Task: estimate the r2SCAN+rVV10 result for BaPdC2 (space group No. 76).
Answer: bulk modulus 88 GPa

Task: estimate the r2SCAN+rVV10 result for Hg2CdZnBr8 (space group No. 160).
Answer: bulk modulus 22 GPa

Task: estimate the r²SCAN result for TaMo2 (space group No. 164).
Answer: bulk modulus 251 GPa

Q: What does r²SCAN give for Zr5AlSi2N (space group No. 15)?
A: The bulk modulus is 146 GPa.

Task: estimate the r²SCAN result for Ta3Ru (space group No. 123).
Answer: bulk modulus 241 GPa

Q: What does r²SCAN give for BeIn2S4 (space group No. 62)?
A: The bulk modulus is 80 GPa.

Q: What does r²SCAN give for Zr5IrSb3 (space group No. 193)?
A: The bulk modulus is 123 GPa.

Task: estimate the r²SCAN result for LaRuSi3 (space group No. 65).
Answer: bulk modulus 113 GPa

Q: What does r²SCAN give for SrMg3Zn2 (space group No. 191)?
A: The bulk modulus is 39 GPa.

Q: What does r²SCAN give for BaSn2 (space group No. 164)?
A: The bulk modulus is 37 GPa.

Task: estimate the r2SCAN+U result for Sr3Fe3NbSi2O14 (space group P321).
Answer: bulk modulus 96 GPa

Task: estimate the r2SCAN+rVV10 result for KAlTe2 (space group No. 140).
Answer: bulk modulus 24 GPa

Task: estimate the r²SCAN result for AlHfTaO6 (space group No. 14).
Answer: bulk modulus 155 GPa

Q: What does r²SCAN give for In4GaPb5 (space group No. 83)?
A: The bulk modulus is 43 GPa.

Q: What does r²SCAN give for GeSi6Se12S2 (space group No. 82)?
A: The bulk modulus is 6 GPa.

Q: What does r²SCAN give for LiZnGaAs2 (space group P-4m2)?
A: The bulk modulus is 65 GPa.

Q: What does r²SCAN give for Cs6MgTl6Sn6 (space group No. 148)?
A: The bulk modulus is 14 GPa.

Task: estimate the r2SCAN+U result for Ta3V5O20 (space group No. 75).
Answer: bulk modulus 51 GPa

Task: estimate the r²SCAN result for Y2Bi4O8Te (space group No. 123).
Answer: bulk modulus 62 GPa

Task: estimate the r²SCAN result for InPS4 (space group I-4).
Answer: bulk modulus 22 GPa

Q: What does r2SCAN+rVV10 give for Hf2BeGeTe (space group No. 187)?
A: The bulk modulus is 126 GPa.

Q: What does r²SCAN give for Hf5Ge3C (space group No. 193)?
A: The bulk modulus is 154 GPa.

Task: estimate the r2SCAN+rVV10 result for Cd4SiAs4 (space group No. 114).
Answer: bulk modulus 66 GPa

Task: estimate the r2SCAN+rVV10 result for LiAlSiS4 (space group Pc).
Answer: bulk modulus 36 GPa

Q: What does r²SCAN give for SrAlSi (space group P-6m2)?
A: The bulk modulus is 56 GPa.

Q: What does r²SCAN give for LuTaN2 (space group P63/mmc)?
A: The bulk modulus is 276 GPa.

Task: estimate the GGA-PBEsol result for SrAg4Au (space group No. 187).
Answer: bulk modulus 85 GPa

Task: estimate the r2SCAN+rVV10 result for Al2WSiON4 (space group No. 156).
Answer: bulk modulus 163 GPa

Task: estimate the r²SCAN result for Ni2GeSi (space group No. 11).
Answer: bulk modulus 163 GPa

Q: What does r²SCAN give for Mg2Re4Si5 (space group Ibam)?
A: The bulk modulus is 216 GPa.

Task: estimate the r2SCAN+rVV10 result for Ba5SrTe2O12 (space group P-1).
Answer: bulk modulus 107 GPa

Task: estimate the r²SCAN result for V2Ir2Ge9 (space group No. 44).
Answer: bulk modulus 99 GPa